Computed values

r2SCAN meta-GGA predicts that an ordered alloy with As on 1 of 16 Ge sites in Ge in Fd-3m (neutral Ge15As cell of symmetry F-43m, in shear on (111) along [11-2], other stresses relaxed) has an interatomic distance of the Ge-Ge neighbours stretched most by the load at 0% strain in shear of 2.464 Å, an interatomic distance of the Ge-Ge neighbours stretched most by the load at 1.4% strain in shear of 2.466 Å, an interatomic distance of the Ge-Ge neighbours stretched most by the load at 3.5% strain in shear of 2.470 Å, an interatomic distance of the Ge-Ge neighbours stretched most by the load at 7% strain in shear of 2.478 Å, an interatomic distance of the Ge-Ge neighbours stretched most by the load at 10.5% strain in shear of 2.485 Å and an interatomic distance of the Ge-Ge neighbours stretched most by the load at 14% strain in shear of 2.492 Å.